{"formula": "rhombohedral Bi2GeTe4(0001)/triclinic HfZrO4(001) [baddeleyite (001)] stack", "xc": "r2SCAN+rVV10 with HSE06 band edges", "barrier height for holes going from Bi2GeTe4 to HfZrO4 [eV]": 2.84}
{"formula": "crystalline Nb3W on amorphous ZrO2 with 7 O/nm² between them", "xc": "r2SCAN", "remark": "a learned potential made the glass", "Φm of the separated electrode [eV]": 5.159, "work per unit area to separate the interface without relaxation [J/m2]": 3.073}
{"formula": "hexagonal BN(0001)/rhombohedral Te4O9(0001) stack", "xc": "r2SCAN+rVV10 with HSE06 band edges", "barrier height for holes going from BN to Te4O9 [eV]": 0.23, "barrier height for electrons going from Te4O9 to BN [eV]": 2.12}
{"formula": "single-layer GaSe supported on Os(0001)", "xc": "r2SCAN+rVV10 with HSE06 band edges", "remark": "this method failed a lab check: a barrier's change between two contacts, against spectra", "electron Schottky barrier [eV]": 0.833, "hole Schottky barrier [eV]": 2.155}
{"formula": "SiO2(001) [I-42d] on top of fcc Ni(100)", "xc": "r2SCAN+rVV10", "remark": "this method missed its lab check", "out-of-plane static dielectric constant of the film material (bulk value)": 4.02, "bulk high-frequency dielectric constant of the film material along the film normal": 2.21}
{"formula": "cubic Na2S(110) on top of orthorhombic CaSc2O4(001)", "xc": "r2SCAN+rVV10", "interfacial work of separation [J/m2]": 0.76, "shortest interatomic distance across the interface [Å]": 2.47, "dipole-induced potential shift at the interface [eV]": 0.40}
{"formula": "film of Nb3Au2 on GaN(10-10)", "xc": "r2SCAN with HSE06 band edges", "remark": "this method failed its lab check", "electron Schottky barrier [eV]": 0.48, "hole Schottky barrier [eV]": 2.67}
{"formula": "I41/amd TbAsO4(100) on P-3m1 HfS2(0001)", "xc": "r2SCAN+rVV10", "interfacial work of separation [J/m2]": 0.34, "shortest interatomic distance across the interface [Å]": 2.93, "dipole-induced potential shift at the interface [eV]": 0.24}
{"formula": "cubic LiZn(111) on top of cubic Rb2SnCl6(111)", "xc": "r2SCAN+rVV10", "remark": "this method failed a lab check: work of separation", "interfacial work of separation [J/m2]": 1.47}
{"formula": "cubic FeCo(110)/cubic BaZrO3(100) interface", "xc": "r2SCAN+rVV10 with HSE06 band edges", "remark": "this method failed a lab check: a barrier's change between two metals on one substrate", "electron Schottky barrier [eV]": 1.44, "hole Schottky barrier [eV]": 3.24}
{"formula": "a-Ba0.9Hf0.1O1.1 gate dielectric on InAlAs2", "xc": "dielectric-dependent PBE0", "remark": "a learned potential made the glass; this method failed its lab check", "calculated insulator bandgap Eg [eV]": 4.102}
{"formula": "film of Gd on BP(110)", "xc": "r2SCAN with HSE06 band edges", "remark": "this method failed a lab check: a barrier's change between two contacts on one III–V crystal; this method failed a lab check: a barrier's change between two nitrides or other such compounds on Si or Ge; 4f levels left out", "electron Schottky barrier [eV]": 1.46, "hole Schottky barrier [eV]": 0.49}
{"formula": "F-43m CdSe(110) on Pbcn CaB2O4(001)", "xc": "r2SCAN+rVV10", "interfacial work of separation [J/m2]": 0.36, "shortest interatomic distance across the interface [Å]": 2.28, "dipole-induced potential shift at the interface [eV]": 0.65}
{"formula": "V3Ru electrode on a-HfO2", "xc": "r2SCAN", "remark": "a learned potential made the glass; this method failed a lab check: effective work function on HfO₂", "effective workfunction Φ_eff [eV]": 3.771}
{"formula": "film of ScIr on Ge(111)", "xc": "r2SCAN", "specific interfacial energy [J/m2]": 0.69}
{"formula": "Ir(001) on a bixbyite-type In2O3(110) substrate", "xc": "r2SCAN+rVV10", "vertical distance across the interface [Å]": 1.53}
{"formula": "GaSb0.3125As0.6875/ZnTe0.5Se0.5 heterostructure grown on ZnTe0.5Se0.5(110)", "xc": "HSE06 + SOC", "remark": "this method failed a lab check: barrier for electrons", "barrier height for electrons going from GaSb0.3125As0.6875 to ZnTe0.5Se0.5 [eV]": 0.588}
{"formula": "rock-salt KI(110) on top of monoclinic As2Se3(010)", "xc": "r2SCAN+rVV10", "interfacial work of separation [J/m2]": 0.23, "shortest interatomic distance across the interface [Å]": 3.34, "dipole-induced potential shift at the interface [eV]": -0.27}
{"formula": "GaAs0.75P0.25/AlAs on AlAs(001)", "xc": "HSE06 + SOC", "barrier height for electrons going from GaAs0.75P0.25 to AlAs [eV]": -0.010, "barrier height for holes going from GaAs0.75P0.25 to AlAs [eV]": 0.535, "calculated bandgap of GaAs0.75P0.25 [eV]": 1.468, "calculated bandgap of AlAs [eV]": 1.992}
{"formula": "CoAl(110) on a CaF2(111) substrate", "xc": "r2SCAN+rVV10", "vertical distance across the interface [Å]": 2.29}
{"formula": "crystalline Ti3Re on amorphous Al2O3 with 7 O/nm² between them", "xc": "r2SCAN", "remark": "a learned potential made the glass", "Φm of the separated electrode [eV]": 3.656, "work per unit area to separate the interface without relaxation [J/m2]": 2.501}
{"formula": "cubic LaN(100)/antifluorite Mg2Si(111) stack", "xc": "r2SCAN+rVV10 with HSE06 band edges", "barrier height for holes going from LaN to Mg2Si [eV]": -0.98, "barrier height for electrons going from Mg2Si to LaN [eV]": -0.88}
{"formula": "monoclinic CuAl(10-1)/rhombohedral RbTmO2(10-14) interface", "xc": "r2SCAN+rVV10 with HSE06 band edges", "remark": "this method failed a lab check: a barrier's change between two metals on one substrate; 4f levels left out", "electron Schottky barrier [eV]": 1.78, "hole Schottky barrier [eV]": 3.33}
{"formula": "NiAl(110) on an YF3(001) substrate", "xc": "r2SCAN+rVV10", "remark": "this method failed a lab check: a work of adhesion's change between two substrates", "interfacial work of separation [J/m2]": 0.65, "metal–substrate work of adhesion Wa (not exceeding 2σ_metal) [J/m2]": 0.65, "Young–Dupré contact angle [deg]": 132}